Within PBEsol, Ba2SrPbTe2S2 (P2/m) is found to have a volume per atom of 33.9 Å³/atom.
IrCoSi4 (R-3m) was studied in HSEsol+SOC, where its volume per atom equals 13.5 Å³/atom.